{"formula": "Ba5Bi3", "sg": "P63/mcm", "case": "La substituting for Ba (14-fold site), 1 in 20", "xc": "HSE06 hybrid DFT", "remark": "doubtful: it includes the strain energy of another functional's geometry", "substitution energy E_sub [eV]": 0.66}
{"formula": "CdZn₃S₂Se₂", "sg": "Cm", "case": "Au at the Cd position, 1/4 substitution", "xc": "PET-OMat-S+D3(BJ) (machine-learned potential)", "substitution energy E_sub [eV]": 1.86}
{"formula": "Ca₉Sn₃O₂", "sg": "P3̄m1", "case": "Cd at the Ca position (14-fold site), 1/18 substitution", "xc": "SevenNet-0 (machine-learned potential)", "substitution energy E_sub [eV]": 1.34}
{"formula": "WIrRh₂", "sg": "Amm2", "case": "Mo at the W position (site 2 of 2), 1/8 substitution", "xc": "r2SCAN meta-GGA", "substitution energy E_sub [eV]": 0.06}
{"formula": "CdHg2ZnTe4", "sg": "P-42m", "case": "Sb substituting for Zn, 1 in 4", "xc": "r2SCAN meta-GGA", "remark": "doubtful", "substitution energy E_sub [eV]": 2.32}
{"formula": "Sc6SbS4", "sg": "P21/m", "case": "Bi substituting for Sb, 1 in 4", "xc": "N12", "remark": "doubtful: it includes the strain energy of another functional's geometry", "substitution energy E_sub [eV]": 0.74}
{"formula": "Hf₂NbMo₃", "sg": "R3̄m", "case": "Ta at the Hf position, 1/8 substitution", "xc": "TM", "remark": "doubtful: it includes the strain energy of another functional's geometry", "substitution energy E_sub [eV]": 0.38}
{"formula": "MoAl4", "sg": "Cm", "case": "Bi substituting for Al (site 4 of 7), 1 in 24", "xc": "vdW-DF2", "substitution energy E_sub [eV]": 1.72}
{"formula": "Mg2Mo3O8", "sg": "P63mc", "case": "Cd substituting for Mo, 1 in 6", "xc": "r2SCAN meta-GGA", "remark": "doubtful: this method may have relaxed the cell to another structure than the given one", "substitution energy E_sub [eV]": 3.29}
{"formula": "EuCu3Mn4O12", "sg": "Im-3", "case": "Cr substituting for Mn, 1 in 8", "xc": "r2SCAN meta-GGA", "remark": "not the ground state; doubtful: it includes the strain energy of another functional's geometry", "substitution energy E_sub [eV]": -0.46}
{"formula": "In₆NP₄As", "sg": "R3", "case": "Si at the P position (site 2 of 2), 1/8 substitution", "xc": "PET-MAD-S 1.6 (machine-learned potential)", "substitution energy E_sub [eV]": 1.70}
{"formula": "Ba₂MgP₂", "sg": "Ibam", "case": "O at the P position, 1/12 substitution", "xc": "mBEEF", "remark": "doubtful: it includes the strain energy of another functional's geometry", "substitution energy E_sub [eV]": -1.04}